Calculated properties

DD-PBE0 on HSE06 geometries run on ordered Hf0.5Zr0.5O2 in Pc, #7, silicon–magnesium defect pair (Si_Hf–Mg_Hf), polar orthorhombic phase, Hf and Zr in alternate (001) planes, charge -1, spin 1/2, about C1 symmetry, nucleus: Zr with 7 O at 2.10 to 2.22 Å, 2.15 Å from the atom with the most spin (remark: this charge is never the stable one) finished: N↑ − N↓ in the atom's Voronoi cell = -0.008 electrons
r2SCAN run on CuAl2 (θ phase) (211) twin boundary with W on Al sites, energetically preferred site, 0.74 nm² of boundary area per solute atom finished: d_min(W-Al) at the W solute = 2.60 Å, d_min(W-Cu) at the W solute = 2.71 Å, net Bader charge of the W solute = -1.52 e, Voronoi cell volume of the W solute = 15.3 Å3
r2SCAN run on m-HfO2, hydrogen–niobium defect pair (H_i–Nb_Hf), most stable configuration of each charge state (remark: the supercell may bias an open shell's anisotropy; not checked against measurements) finished: ∂E^f/∂ε_biax, (001) plane, tensile ε > 0, q = -1, EF = VBM = -98 meV/%, linear coefficient of E_f(ε) for uniaxial stress in the [100] direction, ε > 0 in tension, charge state -1, εF at the VBM = -69 meV/%
TASK on r²SCAN geometries run on SiGe:Mn (F-43m, [Mn] = 1.5×10²¹ cm⁻³, 6.25% of the Si sublattice), ordered alloy phase, periodic dopants in the neutral charge state, undoped r2SCAN lattice vectors, spin-orbit effects omitted (remark: not checked against measurements; its carriers are neither clearly free nor bound) finished: CBM energy of the doped crystal relative to the pristine CBM, after alignment at the host cores = 0.128 eV, Bloch character retained by the conduction band edge = 87 %, percentage contribution of manganese to the conduction band minimum (CBM) = 9.0 %, exchange splitting of the conduction band minimum (minority minus majority spin) = -0.119 eV
r²SCAN+rVV10 run on bare (001) face of GaAs with the β-type centered (4×4) reconstruction, reaction In(CH3)3(g) → In(CH3)2* + CH3* (dissociative adsorption) at the two atoms of one dimer (bare As and bare As), dimer in the middle position of its block, in-plane cell area 1.28 nm² (remark: this method missed its lab check on barriers) finished: Ea from the adsorbed state = 1.09 eV, ETS − E(separated reactants) = 0.48 eV, barrier for the reverse reaction = 1.92 eV, Ea,overall (largest energy increase from any state to a later one) = 1.09 eV
HSE06 (partly with r²SCAN force constants) + T-matrix and Boltzmann transport run on 2H-AlN, interstitial platinum, neutral defect, directionally averaged (remark: the same calculation in r2SCAN missed its lab check) finished: κ_lat(300 K) at a defect concentration of 1×10¹⁷ cm⁻³ = 337 W/m-K, κ_lat(300 K) at a defect concentration of 1×10¹⁸ cm⁻³ = 314 W/m-K, phonon thermal conductivity at 300 K and a defect density of 1 × 10¹⁹ cm⁻³ = 219 W/m-K, lattice thermal conductivity κL (300 K, 1e20 defects/cm³) = 77.0 W/m-K
RPBE on r²SCAN geometries run on copper (110) (clean starting surface, added sulfur coverage 5.6 nm⁻²), recoil ejection of S from the surface, 0.72 nm² slab at 0 K, outermost S launched along the outward normal, 5 bonds to substrate Cu (remark: the same calculation in r2SCAN missed its lab check on differences between elements' cohesive energies) finished: unrelaxed binding energy of S (cost of removal as a neutral atom, all atoms fixed) = 4.27 eV
HSE06 run on O vacancy with 2 neighboring O replaced by 2 N, near the a-HfO2/a-Al2O3 interface, a-Al2O3 side of interface 1, d = 0.1 Å (remark: one site in one model) finished: total spin magnetization in charge state +4 = 0.00 μ_B
TASK on r²SCAN geometries run on crystalline InAlP2 (P-4m2) with 3.4×10²⁰ cm⁻³ of Ge impurities at 3.12% Al-site occupancy, ordered alloy phase, periodic dopants in the neutral charge state, undoped r2SCAN lattice vectors, spin-orbit effects omitted (remark: not checked against measurements) finished: conduction valley energy at k = 0.21·Z (from Γ) relative to the CBM in the undoped host = 0.113 eV, change on doping in the energy of the conduction valley at 0.21 of the way from Γ to Z relative to the band edge = -0.028 eV, energy of the conduction valley at R relative to the band edge in the undoped host = 0.117 eV, Δ(ER − E_CBM) of the conduction valley at R on doping = 0.007 eV
PBE0-D3(BJ)/SMD//B3LYP-D4 run on aqueous cleavage of the Si-H bond of Si-H on the dimer of a nine-atom cage cut from Si(100) and capped with H (a cluster model of silicon) by OH⁻ with N(CH3)4⁺, 3 extra explicit H2O, [preassociated etchant] = 1 M, associative mechanism (remark: this method missed its lab check) finished: ΔGRC relative to isolated reactants (T = 25 °C) = 22.9 kJ mol⁻¹, free energy of the Si–O bond-forming transition state TS1 relative to the isolated reactants at 25 °C = 49.3 kJ mol⁻¹, ΔG(INT) vs. separated reactants (adduct, 25 °C) = 23.1 kJ mol⁻¹, G(TS2) − G(separated reactants) for the Si–H bond-breaking and H-transfer step at 25 °C = 59.5 kJ mol⁻¹, relative Gibbs energy of the post-reaction complex (25 °C, separated reactants as zero) = -56.0 kJ mol⁻¹
RPBE on r²SCAN geometries run on Hf in P6_3/mmc, #194, vacancy-assisted beryllium migration, Hf-site substitutional–vacancy pair, vacancy also on the Hf site (remark: not checked against measurements) finished: Em in the (001) plane = 0.78 eV, Em (3D), upper bound = 0.90 eV, maximum saddle-point energy of the dopant-moving jumps, with the lowest dopant–vacancy pair as zero = 0.78 eV, impurity–vacancy binding energy (positive if attractive) = -0.02 eV
PBEsol on HSE06 geometries run on alpha-quartz SiO2 in P3221, P on Si's site next to Sn on Si's site, charge 0, spin 1/2, about C1 symmetry, nucleus: Si with 4 O at 1.59 to 1.63 Å, 3.34 Å from the atom with the most spin finished: N↑ − N↓ in the atom's Voronoi cell = 0.005 electrons
rev-vdW-DF2 run on CH3C(CH)NH2 adsorbed on the Co/Si-terminated CoSi2(110) surface (remark: this method missed its lab check) finished: formation energy (gas-phase references: CH4, NH3, H2) = 1.97 eV
r2SCAN run on Cu substituting for Ni at the coincidence interface of NiAl(110) with N-terminated wurtzite AlN(000-1), solute coverage 1 atom per 0.93 nm², 8:11 coincidence cell, 12.4° rotation, AlN strained 3.7% and -2.7% (remark: not checked against measurements; an idealized interface, with no sites tried inside the AlN) finished: solute binding energy at the most stable site relative to a substitutional site in bulk NiAl, negative if bound = -0.56 eV
r²SCAN+rVV10 run on Fe_5 cluster on the bare buckled-dimer Si(100) surface in its p(2×2) cell, lowest-energy isomer identified, without surface reaction (remark: this method missed its lab check; an atom lies within the surface; rests on an intact structure that is metastable against reacting with the surface; the flat form isn't level) finished: ΔE per atom relative to bulk metal = 0.78 eV, E_bind per atom, free-atom reference (positive = stable) = 4.10 eV
RPBE-D3//r²SCAN+rVV10 run on acetylacetone (enol) adsorbed on Ge(111), with one H on each top Ge atom, coverage 0.80 per nm², intact (remark: not checked against measurements) finished: binding energy to the surface (negative if bound) = -0.35 eV